First-principles data

crystal & symmetry & system & method & remark & result \\
\hline
trigonal Zn$_{6}$S$_{3}$SeTe$_{2}$ & P3m1, #156 & - & LDA & doubtful: the gap is so narrow that the bands may be inverted & effective mass of electrons 0.10 m_e \\
CoAgCu2 & C2/m & +3% biaxial strain in the (001) plane, other dimensions held & EAM (force field) & - & energy relative to the unstrained structure 19.45 meV/atom; average of the two in-plane principal stresses (tension taken as positive) 7.389 GPa \\